DFT results

Formula & Symmetry & Case & Theory & Remark & Result \\
\hline
Cr$_2$(PO$_4$)(P$_2$O$_7$) & C2/c & T = 300 K & r2SCAN+U & - & cubic anharmonicity of the forces at classical thermal amplitudes as a percentage of the harmonic term 14; Γ$_{4ph}$ as a percentage of Γ$_{total}$ for heat-carrying phonons 21; coherence contribution to lattice thermal conductivity in percent 8 \\
Ag2CuPO4 & P1 & - & r2SCAN meta-GGA & - & frequency of the most intense IR-active phonon 1035 cm-1; infrared intensity I$_{IR}$ of the strongest IR-active phonon 1069 km/mol; summed IR intensity ΣI_IR 4208 km/mol; maximum polar-mode LO frequency ω$_{LO}$ 1096 cm-1 \\
IrSb$_2$ & P2$_1$/c & T = 600 K & r2SCAN meta-GGA & - & a-axis phonon thermal conductivity κ$_{ph}$ 8.5 W m-1 K-1; lattice thermal conductivity κ$_l$ in the b direction 9.3 W m-1 K-1; lattice thermal conductivity κ$_l$ in the c direction 9.3 W m-1 K-1 \\
CuB2S4O16 & P-1 & - & r2SCAN meta-GGA & - & maximum phonon frequency 1415 cm-1; highest zone-centre LO frequency 1413 cm-1; first moment of the normalized phonon density of states 583 cm-1; Debye temp. (from avg. phonon frequency) 1118 K; max. phononic bandgap width 118 cm-1; energy of zero-point lattice vibrations 108.4 meV/atom \\
AgMgAlF$_6$ & P$\bar{3}$1c & electrons as charge carriers & r2SCAN + spin-orbit coupling & - & S (600 K, doping 1e+18 cm⁻³) -515 μV K⁻¹; S (600 K, doping 1e+19 cm⁻³) -319 μV K⁻¹; S (600 K, doping 1e+20 cm⁻³) -143 μV K⁻¹ \\
CaFe2O4-type strontium yttrium oxide & - & holes & r2SCAN + spin-orbit coupling & - & S (600 K, doping 1e+18 cm⁻³) 754 μV K⁻¹; S (600 K, doping 1e+19 cm⁻³) 556 μV K⁻¹; S (600 K, doping 1e+20 cm⁻³) 359 μV K⁻¹; S (600 K, doping 1e+21 cm⁻³) 176 μV K⁻¹ \\
CuGeAsS & R3m & - & r2SCAN meta-GGA & may be too low, without LO-TO splitting & maximum phonon frequency 402 cm-1 \\
SrCa$_3$Ge$_2$ & Pmc2$_1$ & - & r2SCAN meta-GGA & - & maximum polar-mode LO frequency ω$_{LO}$ 225 cm-1 \\
Sr$_2$MnSn$_2$O$_8$ & C2/m & T = 300 K & r2SCAN+U & - & ω at 50% κ$_{ph}$ accumulation 56 cm-1; ω at 90% κ$_{ph}$ accumulation 135 cm-1 \\
NiPdSi$_2$ & P2$_1$/m & - & r2SCAN meta-GGA & - & phonon contribution to the Helmholtz free energy (T = 50 K) 43 meV/atom; phonon contribution to the Helmholtz free energy (T = 100 K) 41 meV/atom; phonon contribution to the Helmholtz free energy (T = 200 K) 28 meV/atom; phonon contribution to the Helmholtz free energy (T = 298 K) 6 meV/atom; phonon contribution to the Helmholtz free energy (T = 600 K) -104 meV/atom; phonon contribution to the Helmholtz free energy (T = 1000 K) -308 meV/atom \\
Y$_3$WB$_7$ & Cmcm & - & HSE06 + spin-orbit coupling & - & undoped electrical conductivity over relaxation time along the a axis at 300 K 52 ×10¹⁸ per Ω m s; undoped electrical conductivity over relaxation time along the a axis at 600 K 69 ×10¹⁸ per Ω m s; undoped electrical conductivity over relaxation time along the a axis at 900 K 88 ×10¹⁸ per Ω m s; σ$_b$/τ (undoped, 300 K) 36 ×10¹⁸ per Ω m s; σ$_b$/τ (undoped, 600 K) 41 ×10¹⁸ per Ω m s; σ$_b$/τ (undoped, 900 K) 47 ×10¹⁸ per Ω m s \\
potassium pentavanadate & P31m & electrons as charge carriers & HSE06 + spin-orbit coupling & - & S (300 K, doping 1e+18 cm⁻³) -680 μV K⁻¹; S (300 K, doping 1e+19 cm⁻³) -482 μV K⁻¹; S (300 K, doping 1e+20 cm⁻³) -287 μV K⁻¹; S (300 K, doping 1e+21 cm⁻³) -108 μV K⁻¹ \\